Pb<sub>3</sub>SnTi<sub>2</sub>O<sub>9</sub> (space group #1), neutral V<sub>O</sub> center (site 2 of 6), 45-site supercell, all Δμ = 0 relative to the elemental phases by r²SCAN => formation energy 3.60 eV
GaAlN<sub>2</sub> (space group #156) by PET-OMat-S (machine-learned potential) => atomic volume 11.2 Å³ per atom
HfSn<sub>3</sub>S<sub>2</sub>Se<sub>6</sub> (space group #156), As<sub>Se</sub> center (site 3 of 6), substitution level 1/18 by PET-OMat-S+D3(BJ) (machine-learned potential) => ΔE<sub>sub</sub> 2.22 eV
FeSb2 (space group Pnnm), (001) surface, 7.8 Å film by GGA-PBEsol (remark: doubtful) => E<sub>vac</sub> − E<sub>F</sub> 4.36 eV
TaNbRu<sub>6</sub> (space group #12), neutral V<sub>Ru</sub> center (next to 1 Nb, 8 Ru and 3 Ta), 32-site supercell, all Δμ = 0 relative to the elemental phases by DFT-LDA => formation energy 2.52 eV
B3N2P (space group P3m1), Si substituting for P, 1 in 4 by r²SCAN => ΔE<sub>sub</sub> 1.47 eV
MoSi2-type CuZr<sub>2</sub>, (001) face, 5.5 Å thick film by GGA-PBEsol => E<sub>vac</sub> − E<sub>F</sub> 3.80 eV
β-Si<sub>3</sub>N<sub>4</sub>, C<sub>N</sub> center (site 1 of 2), 6.25% C doping by GGA-PBE => total spin magnetic moment of the cell 1 μ_B, largest atomic spin magnetic moment 0.229 μ_B
Sn<sub>2</sub>GeTe<sub>6</sub>, ultrathin sheet by PBE+D3(BJ) (remark: doubtful: it includes the strain energy of another functional's geometry) => ΔE<sub>f</sub> 0.08 eV per atom
CdO (space group #225), (110) face, 11.7 Å thick film by PBE+D3 => surface formation energy 1.48 J m-2 [lab value: CdO (Fm-3m): mean surface energy = 0.5 J/m² (rough surface enthalpy from heat of dissolution of powder, heat of solution calorimetry)]
Cu<sub>2</sub>GaAlO<sub>4</sub> (space group #164), neutral V<sub>O</sub> center (next to 1 Cu and 3 Ga), 32-atom supercell by GGA-PBEsol => average displacement of first-nearest-neighbor atoms away from the defect site -0.121 Å, maximum change in position of a host atom 0.306 Å
Cr<sub>3</sub>S<sub>4</sub> (space group #12) by GGA-PBEsol (remark: not the ground state) => closest atom–atom distance 2.307 Å
GeBi2Te4 (space group R-3m) by vdW-DF-cx => calculated widest gap in the density of states around E<sub>F</sub> 0.560 eV, calculated energy gap between occupied and unoccupied states 0.560 eV [lab value: band gap = 0.2 eV (0 K)]
CrNb<sub>2</sub>CN<sub>2</sub> (space group #44), (010) face, 4.3 Å thick film by r²SCAN => average nearest-neighbour interatomic distance 2.081 Å, film thickness measured between the outermost atomic centers 2.665 Å, closest atom–atom distance 2.017 Å
ordered Mg$_{0.5}$Cd$_{0.5}$Cl$_{2}$ (space group P2/c) by PBE+D3(BJ) => atomic volume 23.4 Å³ per atom
SnTiO<sub>4</sub> (space group #109), (110) face, 9.5 Å thick film by PET-OMAD-S (machine-learned potential) => surface formation energy 1.00 J m-2
Hf, thin film exposing the (11-20) face, ~10 Å thick by GGA-PBE => unit-cell parameter a 5.063 Å, cell parameter along the b axis 5.555 Å, average nearest-neighbour interatomic distance 3.036 Å, height difference Δz between the highest and lowest atoms 7.739 Å
SnSi<sub>3</sub>CGe<sub>3</sub> (space group #160) by GFN1-xTB (tight binding) => calculated energy gap between occupied and unoccupied states 0.000 eV
MoReS<sub>2</sub>Te<sub>2</sub> (space group #44) by DFT-LDA => D(E) averaged from about 0.4 eV below to about 0.4 eV above E<sub>F</sub> 0.437 states/eV per atom
α-Cr, (111) face, 8.9 Å thick film by PET-MAD-S 1.6 (machine-learned potential) => surface formation energy 3.86 J m-2 [lab value: Cr (Im-3m): mean surface energy = 2.3 J/m² (at the melting point)]
Bi2Al4O9 (space group Pbam), Pb substituting for Bi, 1 in 4 by r²SCAN => unit-cell parameter a 7.688 Å, cell parameter along the b axis 8.142 Å, c lattice constant 5.708 Å, ⟨d<sub>NN</sub>⟩ (dopant site, 4-fold coordination) 2.270 Å, relative change in volume per atom -0.118 %
ScGeSbTe<sub>4</sub> (space group #160), As<sub>Te</sub> center (next to 3 Sc), substitution level 1/16 by DFT-LDA => D(E) averaged from about 0.4 eV below to about 0.4 eV above E<sub>F</sub> 0.134 states/eV per atom
YScN2 (space group P4/mmm), (110) surface, 7.1 Å film by HSE => conduction band minimum below the vacuum level 2.55 eV
BiSbTe3, neutral Te vacancy (next to 2 Bi and 1 Sb) in a sheet, 20-atom cell, from the pure elements by GGA-PBEsol => formation energy 1.24 eV